1. LaSi4C4 (P-6m2, no. 187): r2SCAN meta-GGA energy of formation 0.14 eV/atom
2. GePb11 (P31m): revTPSS (remark: doubtful: it includes the strain energy of another functional's geometry) energy of formation 0.44 eV/atom
3. Nb5Se2 (I4/mmm, no. 139): optPBE-vdW energy of formation -0.44 eV/atom
4. MnCu14Sn (P4/mmm, no. 123): DFT-LDA (remark: doubtful: it includes the strain energy of another functional's geometry) energy of formation 0.11 eV/atom
5. Nb7Rh6 (R-3m): r2SCAN meta-GGA energy of formation -0.42 eV/atom
6. LiCo2Si (Fm-3m): SevenNet-0 (machine-learned potential) energy of formation -0.41 eV/atom
7. IrTl2BiO8 (Cmmm): r2SCAN meta-GGA energy of formation -0.82 eV/atom
8. Ba5Zn6 (P-6m2): TPSS (remark: doubtful: it includes the strain energy of another functional's geometry) energy of formation -0.12 eV/atom
9. CdZnSnSe4 (I-4, no. 82): PET-OMat-S (machine-learned potential) energy of formation -0.52 eV/atom
10. Li2NbVS4 (P-6m2, no. 187): r2SCAN meta-GGA energy of formation -1.42 eV/atom
11. Nb8AlCo3Mo4 (Pm-3m, no. 221): MACE-MPA-0 (machine-learned potential) energy of formation -0.08 eV/atom
12. TlInF6 (R-3): PET-MAD-S 1.6 (machine-learned potential) energy of formation -2.41 eV/atom
13. Nb3S2Te4 (P3m1, no. 156): r2SCAN+rVV10 energy of formation -0.71 eV/atom
14. Cu7Ag (Fm-3m, no. 225): LAK (remark: doubtful: it includes the strain energy of another functional's geometry) energy of formation 0.11 eV/atom
15. InGaS3 (R3m, no. 160): optB88-vdW (remark: doubtful: it includes the strain energy of another functional's geometry) energy of formation -0.69 eV/atom
16. TaMo (C2/m): GGA-PBEsol energy of formation -0.16 eV/atom